Calculated properties

the gas-phase dissociation Ni(allyl)(hfac)⁺ (rearranged) → Ni(hfac) + allyl⁺ (hfac: hexafluoroacetylacetonato) was studied in ωB97M-V//ωB97X-D3(BJ) (remark: not checked against measurements), where its dissociation energy at 0 K equals 2.18 eV.

the fragmentation of surface-bound SiH3N(CH3)2 into N(CH3)2 and SiH3 adsorbates on Si-terminated NiSi2(111) after preadsorption of 8.7 × 10¹⁴ Cl atoms/cm² (slab area 1.15 × 10⁻¹⁴ cm² per cell) was studied in harmonic transition-state theory on RPBE//rev-vdW-DF2 (remark: the surface itself rearranges; may be too fast, as any rise to the separated fragments isn't counted; the reactant is unbound in this method, so this means little), where its log10(k1/s⁻¹), forward step, T = 200 °C equals -39.6, its log10(k1/s⁻¹), forward step, T = 300 °C equals -31.0 and its log10(k1/s⁻¹), forward step, T = 400 °C equals -25.0.

Within ωB97M-V/SMD//B3LYP-D4, aqueous-phase Ge–Si bond scission by HF + H3O⁺ in the SiGe model cluster Ge(SiH3)2(OH)-SiH3 (explicit solvation by 3 extra waters, 1 molar etchant in preassociated form, direct channel, not via an adduct) (remark: this method missed its lab check; ωB97M-V's barriers for Ge and SiGe are far above those from measured etch rates) is found to have a Gibbs free energy barrier at 25 °C (largest rise from the reactants or any preceding minimum) of 162.9 kJ/mol and a log10 of the pseudo-first-order Eyring rate constant per bond in s⁻¹ at 25 °C and 1 mol/L preassociated etchant of -15.7.

Within DFT (r2SCAN), an O atom (bonded to 3 Ga; 2.66 Å from the defect) at interstitial H (charge -1; as H on metal; nearest metals Ga at 1.5 Å, Ga at 2.6 Å, Ga at 2.6 Å, Ga at 2.7 Å and Ga at 3.4 Å) in a-Ga2O3 (remark: such values missed their lab check; a learned potential made the glass; usually not the lowest form at this charge) is found to have a nuclear quadrupole coupling constant C_Q of ¹⁷O of 5.30 MHz and an asymmetry ηQ of the quadrupole coupling tensor of 0.35.

Within r²SCAN on r²SCAN+rVV10 geometries, an O atom (bonded to O and 3 Hf of the surface) of adsorbed atomic O on F-terminated m-HfO2(-111) (18.3 F nm⁻²) (surface concentration Γ = 0.76 nm⁻²) (remark: the surface is metastable, as it has a lower form; a bond of the surface opens; less sure, as electrons probably drifted into a level that the hole pulls down) is found to have a final-state Bader charge of O, including the core-hole charge of -0.41 e and an increase in the adsorbate's Bader electron population with the core hole (an overestimate of the charge transfer) of 0.75.

the isolated Nb adatom on Os(0001) at an A step (square microfacet) was studied in transition-state theory on PBEsol with r²SCAN+rVV10's prefactor (remark: the same calculation in r2SCAN+rVV10 missed its lab check on barriers; the prefactor is assumed, and may be tenfold off), where its step-down rate per path via exchange with a step-edge atom at 25 °C equals 0.00048 s⁻¹, its step-down rate per path via exchange with a step-edge atom at 100 °C equals 0.71 s⁻¹, its step-down rate per path via exchange with a step-edge atom at 250 °C equals 2900 s⁻¹ and its step-down rate per path via exchange with a step-edge atom at 400 °C equals 300000 s⁻¹.

Within ωB97M-V//r²SCAN+rVV10, the etch step *Ga + *AsH + HF(g) + NH3(g) → *Ga-F + *AsH-H + NH3(g) (HF splitting its H-F bond over Ga and AsH, with NH3 as the proton's relay) on GaAs(110) terminated by one OH per top Ga and one H per top As (periodic surface cell, 1.35 nm² in area) (remark: not checked against measurements; a better way to the gas may need less; other bonds change too; the surface is metastable, as it has a lower form) is found to have an overall activation barrier including product desorption (maximum energy increase from any state to a subsequent one) of 2.38 eV.

the formation of neutral [Pd(C5H7O2)(OH)(H2O)] and H⁺ from the [Pd(C5H7O2)(H2O)2]⁺ cation in water (ligand, in any protonation state: acetylacetonate) was studied in r²SCAN-D4/SMD//B3LYP-D4 with no outer waters and a literature proton hydration energy (remark: the same calculation in ωB97M-V/SMD missed its lab check; the method's mean absolute error on like measurements is 4.0 log units; a structure keeps a stray imaginary mode), where its acidity constant pK_a at 25 °C equals 4.3.

A Ga atom (bonded to 5 O at 1.86 to 2.03 Å) in amorphous 1:4:1 indium-gallium-zinc oxide (undefected host, quenched structure no. 4) was studied in DFT (r2SCAN) (remark: such values missed their lab check; a learned potential made the glass), where its NQCC C_Q for Ga-71 equals -11.2 MHz and its asymmetry ηQ of the quadrupole coupling tensor equals 0.82.

Within PBEsol on HSE06 geometries, a native O interstitial paired with Al incorporated on the La sublattice (O_{i}–Al_{La}) in hexagonal La2O3 (charge +1, spin 1/2, about C1 symmetry, nucleus: O with 1 Al at 1.83 Å and 3 La at 2.49 to 2.58 Å, 2.4 Å from the atom with the most spin) is found to have a ¹⁷O A_iso of -19.2 MHz, a ¹⁷O anisotropic hfi parameter (A∥ − a)/2 of -22.5 MHz, a ¹⁷O NQCC of -1.51 MHz and an atomic spin population (Voronoi partitioning) of 0.145 electrons.

Within r²SCAN ΔSCF, a Ti atom (bonded to 1 O at 2.02 Å and 4 N at 2.04 to 2.17 Å; 2.2 Å from the defect's centre; in the electrode's outer plane against the amorphous HfO2) at an N vacancy (in the electrode's outer plane against the amorphous HfO2) in a stack of MIM capacitor with TiN(001) electrodes, amorphous HfO2 and amorphous SiO2 dielectrics and 1.7 added O per nm² (remark: atoms' shifts narrowly missed their lab check; one small model of the interface; the stack has a lower, rebuilt form) is found to have a Ti 2p3/2 core-electron binding energy (CEBE) from the Fermi level, with one-line calibration to experiment of 455.13 eV and a Ti 2p XPS chemical shift from the mean line of the electrode interior in the defect-free stack of 0.00 eV.

The reaction Ge-S + NH3 → Ge-NH2 + H-S of one molecule with one Ge-S bond in GeS2 (amorphous) (for one 2.15 Å Ge–S bond chosen for its low-energy transition state, attacked Ge coordinated by 3 S, leaving S by 2 Ge, Ge–S–Ge angle 105°) was studied in transition-state theory on r²SCAN+rVV10 (remark: not checked against measurements; a learned potential made the glass; the highest of 2 saddles; no tunnelling or back reaction), where its common logarithm of the preexponential factor A in s⁻¹ (T = 25 °C, zero-point contribution included) equals 15.5, its log10 of the reaction rate constant k in s⁻¹ at 400 °C, starting from the molecular precursor state beside the bond equals 1.6, its log10(r/s⁻¹) for the per-bond rate r at 400 °C and an equilibrium gas pressure of 1 bar equals 1.6, its common logarithm of the preexponential factor A in s⁻¹ (T = 400 °C, zero-point contribution included) equals 14.1, its log10 of the reaction rate constant k in s⁻¹ at 900 °C, starting from the molecular precursor state beside the bond equals 6.5 and its log10(r/s⁻¹) for the per-bond rate r at 900 °C and an equilibrium gas pressure of 1 bar equals 6.3.

Within LAK ΔSCF on r²SCAN geometries, an O atom (neighbours Zn at 1.94 Å (which has 5 O), In at 2.08 Å (6 O), In at 2.08 Å (5 O); 3.18 Å from the defect) at an O vacancy holding one H (charge -1; as H on metal; the missing O was bonded to 3 Zn; nearest metals Zn at 1.7 Å, Zn at 1.7 Å, Zn at 2.8 Å, Zn at 3.1 Å and In at 3.1 Å) in amorphous In-Zn mixed oxide with a molar In-to-Zn ratio of 1:2 (remark: not checked against measurements; a learned potential made the glass; it may ionize in a larger cell; metals trap two of the electrons, and in HSE06 such forms are almost never as stable as charge +1; includes a lasting rearrangement of the glass; without the cell's charged background, about 0.2 eV higher per unit of positive charge) is found to have a ΔBE(O 1s) relative to the O mean in the defect-free film of -0.60 eV.

Cu(P(CH3)3)(acac) adsorbed on Al-terminated θ-CuAl2(001) precovered with 8.2 O per nm² (1.83 nm² cell, acac: acetylacetonate) was studied in optB88-vdW//rev-vdW-DF2 (remark: the same calculation in rev-vdW-DF2 missed its lab check on clean surfaces; the surface itself rearranges; the layer rearranges into a lower form than its reference; it may split as it lands; the search may have missed a lower arrangement of the layer), where its binding energy to the surface (negative if bound) equals -3.85 eV.

Within r²SCAN+rVV10, the band of the wag of CH2 bonded to C and Ru (the lower in wavenumber of 2 such; one mode per cell) at the reacting site after the step Ru(dmbd)(CO)3 → Ru(dmbd)(CO)2* + CO (dmbd = 2,3-dimethylbutadiene) on β-Si3N4(0001) with 6.0 NH2 and 6.0 NH per nm² (1.5 nm² cell) (remark: such values missed their lab check in r2SCAN+rVV10; the product may have lower forms) is found to have a harmonic normal-mode frequency of 895 1/cm and a harmonic frequency ω of the deuterated analog (D for H) of 701 1/cm.

The band of the antisymmetric C-H stretch of CH3 bonded to Ga and Mo (one mode per cell) at the reacting site after the step GaMe3 → GaMe2* + Me* on bare Mo(110) (1.1 nm² cell) was studied in DFT-PBEsol (remark: such values missed their lab check in r2SCAN+rVV10; the product may have lower forms), where its harmonic normal-mode frequency equals 3043 1/cm.

Within B3LYP-D4/C-PCM, the third transition state in the aqueous cleavage of the Si-N bond of Si(OH)F2-NHSiH3 (a cluster model of silicon nitride) by F⁻ with NH4⁺ (3 further explicit waters, etchant at 1 mol/L, its parts already together, associative path; at this point: H transfer) is found to have an interatomic distance r(Si-N) for the bond to the departing group of 1.985 Å and an absolute value of the imaginary frequency of 730 1/cm.

Within r²SCAN with half a core hole, an O atom (neighbours Ga at 1.84 Å (which has 4 O), In at 2.13 Å (5 O), In at 2.18 Å (6 O); 2.51 Å from the defect) at an O vacancy (charge 0; the missing O was bonded to 1 In and 2 Ga; nearest metals Ga at 1.5 Å, Ga at 1.7 Å, In at 2.2 Å, Ga at 3.5 Å and Ga at 3.6 Å) in amorphous In-Ga mixed oxide with a molar In-to-Ga ratio of 1:5 (spectrum broadened by 1 eV, photon energies calibrated using the experimental ZnO peak) (remark: such values missed their lab check; a learned potential made the glass) is found to have a leading-edge position of the O K-edge XAS at σ_abs = 0.25 Mb of 531.60 eV, a centroid energy of the O K-edge absorption spectrum between 528 and 548 eV of 538.37 eV, an energy of the 1st of 3 peaks in the oxygen K-edge X-ray absorption spectrum of 533.7 eV, a position of the 2nd of 3 oxygen K-edge absorption peaks of 535.7 eV and an energy of the 3rd of 3 peaks in the O K-edge XAS spectrum of 539.7 eV.

Within TASK, As replacing Ga near the interface between an Al2O3 overlayer and cation-terminated In0.5Ga0.5As(001) (interface 1 (cation-terminated upper (001) face of In0.5Ga0.5As under Al2O3), 3.1 Å into In0.5Ga0.5As) (remark: one site in one model; shallow levels aren't counted; the defect moves or rebonds away from this site) is found to have a most stable defect charge state with the Fermi energy at the valence-band maximum of In0.5Ga0.5As of 2 e and a q(EF = E_CBM), In0.5Ga0.5As of 0.00 e.

The band of the symmetric C-H stretch of CH3 bonded to C (3 modes per cell) at the reacting site after the step N-H* + Hf(NEtMe)4 → N-Hf(NEtMe)3* + HNEtMe on Si(100)-(2×1), with one NH2 and one H on each dimer, and every NH2 on the same side of the row (1.2 nm² cell) was studied in DFT-PBEsol (remark: not checked against measurements; the product may have lower forms; rough, from few k-points), where its total in-plane IR intensity per cell (both components added) equals 140 km/mol.

Within r²SCAN + one-dimensional multiphonon theory with HSE06 coupling, H in an interstitial position paired with N incorporated on the O sublattice (H_{i}–N_{O}) in bixbyite In2O3 (M_tot = 1 μ_B at q = +1, M_tot = 0 μ_B at q = 0, metastable state at q = 0) (remark: one charge is never the lowest (negative U); the host also self-traps holes; from an extrapolated curve; such values missed their lab check badly, and real capture can be far faster) is found to have a direct multiphonon hole capture cross-section at 300 K, charge state 0 of 9.6e-16 cm².

Within DFT (r2SCAN), interstitial C at the coincidence interface of tetragonal MoSi2(110) with O-terminated α-quartz SiO2(0001) (most stable interstitial site, one solute atom per 1.59 nm², matched at 9:7 surface cells, rotated by 19°, SiO2 strained by 4.4% and 4%) (remark: not checked against measurements; an idealized interface, with no sites tried inside the SiO2; the partner has distorted) is found to have an E_segr vs interstitial solute in bulk MoSi2 (<0 = bound) of -4.53 eV.

Within DFT (r2SCAN), Te incorporated on the As sublattice paired with Si incorporated on the Al sublattice (TeAs–SiAl) in cubic AlAs (most stable configuration of each charge state) (remark: not checked against measurements) is found to have a V_rel (q = 0) of 8.3 Å^3, a formation energy sensitivity to equibiaxial tensile strain in the (001) plane for the defect with charge 0, ∂E_form/∂ε of -41 meV/%, a lowest slope of formation energy vs. tensile strain among defect orientations, uniaxial stress along [110], charge 0 of -37 meV/% and a dE_f/dε for uniaxial stress ∥ [110] (ε > 0 in tension, q = 0, max. over orientations) of -4 meV/%.

Within hybrid DFT (HSE06), Al on Zr's site next to La on Hf's site in HfZrO4 in Pc (polar orthorhombic phase, Hf and Zr in alternate (001) planes, charge -1, spin 1/2, about C1 symmetry, nucleus: Hf with 7 O at 2.05 to 2.20 Å, 3.27 Å from the atom with the most spin) (remark: this charge is never the stable one) is found to have an atomic spin population (Voronoi partitioning) of -0.005 electrons and a d-orbital spin population in the atom's PAW sphere of -0.004 electrons.

An ordered alloy with Ga on 1 of 16 Ge sites in Ge in Fd-3m (neutral Ge15Ga cell of symmetry R3m, in tension along [111], other stresses relaxed) was studied in DFT (r2SCAN), where its volumetric strain at a tensile strain of 15% equals 11.1 %, its volumetric strain at a tensile strain of 17.5% equals 13.4 %, its volumetric strain at a tensile strain of 18.6% equals 14.2 %, its volumetric strain at a tensile strain of 20% equals 15.4 % and its volumetric strain at a tensile strain of 22.5% equals 17.0 %.

Within hybrid DFT (HSE06), a near-interface V_Si at the polar faces of 4H-SiC under nitrided SiO2 (1.3 Å into the 4H-SiC from interface 2, the C face, (000-1), of 4H-SiC against nitrided SiO2, at a site bonded to 2 C + 2 N) (remark: one site in one model; shallow levels aren't counted; the defect moves or rebonds away from this site; includes a wider rearrangement of the stack) is found to have a stable charge state at the VBM of 4H-SiC of 2 e and a thermodynamically stable charge state with the Fermi level at the 4H-SiC CBM of -2 e.

GaAs (F-43m) with Sb on 6.25% of the As sites (1.4×10²¹ cm⁻³) (periodic array of neutral dopants, at the undoped r2SCAN lattice, no spin-orbit coupling) was studied in HSE06 on r²SCAN geometries (remark: not checked against measurements), where its undoped-host L-valley offset EL − Ec equals 0.414 eV and its doping-induced change in the conduction valley offset EL − Ec equals -0.044 eV.

Within r²SCAN molecular dynamics, the recoil ejection of F from the surface of hydroxylated α-Al2O3(0001), with 15.3 bridging OH per nm², then modified (added HF: 0.7 per nm²) (F atom 3.22 Å below the topmost atom, with 2 F-Al bonds to the surface, 9.583 eV recoil along the outward surface normal, 1.37 nm² cell, 0 K, single trajectory) is found to have a potential energy change ΔV at 46.32 fs along the trajectory of 5.16 eV and a potential energy change ΔV at 53.54 fs along the trajectory of 5.39 eV.

Within PBEsol on r²SCAN+rVV10 geometries, the 7-cation-layer free-standing (0001) slab of hexagonal wurtzite GaN (P63mc) (2×2 cell of 35 Å², terminated by 3 OH⁻ (positive face) and 3 H⁺ (negative face), with 1 Ga replaced by Al in the surface cation layer at the negative face) (remark: not checked against measurements; sensitive to the arrangement of H) is found to have a vacuum-level step change ΔΔE_vac (doped minus undoped, positive minus negative side of the polarisation) of 0.09 eV.

the RuO2(110)-supported Ta_3 cluster (bare support) (lowest-energy configuration found, surface reaction allowed) was studied in r²SCAN+rVV10 (remark: this method missed its lab check; an atom lies within the surface; it reacts with the surface, and a lower structure may well be missing; the slab's magnetism may be an artefact), where its Eb = [n E_adatom/slab − E_cluster/slab − (n − 1) E_slab]/n equals -0.47 eV.

Within DFT (r2SCAN), Pt substituting for Si, plus added H, near the SiO2/Si(001) interface in structural model 3 (d_int = 3.4 Å (in Si, from interface #1)) (remark: one site in one model; this method missed its lab check) is found to have a length of the Pt-H bond, charge -1 of 1.624 Å, a harmonic Pt-H stretch frequency at charge -1 of 1933 1/cm, a fundamental Pt-H stretch frequency (anharmonic), charge state -1 of 1828 1/cm, a harmonic Pt-D stretch wavenumber at charge state -1 of 1371 1/cm and a ν_anh(Pt-D), charge -1 of 1318 1/cm.

Ta in an interstitial position (Ta_{i}) in cubic Sc2O3 was studied in r²SCAN with HSE06 band edges (remark: a lower state may be missing; spin-orbit coupling matters here, and is left out; less sure for a partly filled d or f shell; an unsure finite-size correction; the host's gap may be too narrow), where its trap level Et − Ev (4+/5+) equals 2.54 eV and its trap depth Ec − Et (4+/5+) equals 3.16 eV.